First-principles data

Calculations on neutral interstitial Si (Si_i) in CuRhSiS4 in Imma (vs. pure elements, 56 atoms/cell) with SevenNet-0 (machine-learned potential) yield an energy of formation of 0.5 eV.
Calculations on a neutral Se vacancy (V_Se) in Tl2SeCl2Br4 in I4/m (vs. pure elements, 36 atoms/cell) with r2SCAN (remark: doubtful: it includes the strain energy of another functional's geometry) yield an energy of formation of 3.7 eV.
Calculations on a neutral B interstitial defect (B_i) in WCr3 in P4/mmm (W-rich environment, 32 atoms per supercell) with PBEsol yield an energy of formation of 0.8 eV.
With r2SCAN+D3(BJ), we obtain for a neutral Te vacancy (site 3 of 4) in Pt5PdTe12 in C2/m (36-atom cell, from the pure elements) an energy of formation of 1.9 eV.
With HSE06, we obtain for a neutral Li interstitial defect (Li_i) in Sc2IrInO8 in Cmmm (vs. pure elements, 24 atoms/cell) (remark: doubtful: it includes the strain energy of another functional's geometry) an energy of formation of -3.4 eV.
With r2SCAN, we obtain for a neutral Ni vacancy (V_Ni) (site 2 of 2) in Ti8PdNi3 in P4/mmm (vs. pure elements, 48 atoms/cell) an energy of formation of 1.8 eV.
Calculations on a neutral S vacancy (Vac_S) (site 1 of 4) in KV5S8 in C2/m (vs. pure elements, 28 atoms/cell) with PBEsol yield an energy of formation of 2.8 eV.
Calculations on a neutral Au vacancy (V_Au) (site 3 of 6) in SrAu10Zn2 in P-1 (vs. pure elements, 26 atoms/cell) with LDA (remark: doubtful: it includes the strain energy of another functional's geometry) yield an energy of formation of 1.8 eV.
Calculations on a neutral As vacancy (V_As) (site 4 of 5) in As5Te7I in P1 (vs. pure elements, 26 atoms/cell) with PBEsol+D3(BJ) (remark: doubtful: it includes the strain energy of another functional's geometry) yield an energy of formation of 2.2 eV.
Calculations on neutral interstitial S (S_i) in HgZn3S4 in Pm (vs. pure elements, 32 atoms/cell) with MACE-MPA-0 (machine-learned potential) yield an energy of formation of 1.6 eV.
With BEEF-vdW, we obtain for a neutral Cu vacancy (V_Cu) in Hf2Cu2Ga in P4/mbm (vs. pure elements, 30 atoms/cell) (remark: doubtful: it includes the strain energy of another functional's geometry) an energy of formation of 1.0 eV.
With r2SCAN+D4, we obtain for a neutral Cd vacancy (V_Cd) in sodalite-type Cd4Al6O12S (vs. pure elements, 46 atoms/cell) an energy of formation of 6.8 eV.